Computed values

HSE06 run on Ge6S3SeTe2 [P1, No. 1], neutral Se on the Te site (Se_Te) (site 1 of 2), supercell of 24 atoms finished: theoretical widest gap near the Fermi level = 0.489 eV, theoretical gap between filled and empty levels = 0.489 eV
HISS+SOC run on W2Mo3S6Se4 [Cm, No. 8], two-dimensional crystal, layer number N = 1 finished: theoretical band gap = 1.88 eV
optB88-vdW run on Sr4As3PF4 [Cm, No. 8] finished: density of states within about 0.4 eV of the Fermi level = 0.164 states/eV per atom
EAM (force field) run on Cu2Ag7 [P-31m, No. 162] finished: shear modulus (Hill average) = 35.58 GPa, Young's modulus (Hill average) = 96.74 GPa, elastic constant C11 = 172.9 GPa, elastic constant C12 = 90.11 GPa, elastic constant C13 = 79.03 GPa, elastic constant C33 = 190.9 GPa
r2SCAN run on wolframite-type ScTaO4 [P2/c] finished: theoretical widest gap near the Fermi level = 4.607 eV, theoretical gap between filled and empty levels = 4.607 eV
r2SCAN run on (010)-oriented CoCu2Al surface [C2/m, No. 12], film thickness 6.7 Å finished: density of states within about 0.2 eV of the Fermi level = 0.451 states/eV per atom, spin polarisation near the Fermi level = -13.13 %, largest spin moment on one atom = 1.763 μB
vdW-DF2 run on FeAl5 [I4/mcm, No. 140], In at the Al position (In_Al) (2-fold site), 1-in-40 replacement (remark: doubtful: it includes the strain energy of another functional's geometry) finished: substitution energy = 1.61 eV
PBE0@PBE run on Sb4Se3Te3, sheet finished: theoretical widest gap near the Fermi level = 1.512 eV, theoretical gap between filled and empty levels = 1.512 eV
r2SCAN+D3(BJ) run on Hf3TiSe8 [P-3m1, No. 164], neutral vacancy on the Se sublattice (V_Se) (site 3 of 4), relative to the pure elements, supercell of 36 atoms finished: formation energy = 2.21 eV
PBEsol run on (11-20)-oriented SrNiAl2 surface [R3m, No. 160], film thickness 6.3 Å finished: density of states within about 0.2 eV of the Fermi level = 0.805 states/eV per atom
r2SCAN+SOC run on Ta2Pt9In [P4/mmm, No. 123], neutral vacancy on the Pt sublattice (V_Pt) (site 2 of 4), relative to the pure elements, supercell of 24 atoms (remark: doubtful: it includes the strain energy of another functional's geometry) finished: formation energy = 1.83 eV
r2SCAN+rVV10 run on Mg2FeTaO6 [R3, No. 146], Ru at the Fe position (Ru_Fe), 1-in-4 replacement (remark: not the ground state) finished: net spin moment of the cell = 16 μB, largest spin moment on one atom = 3.988 μB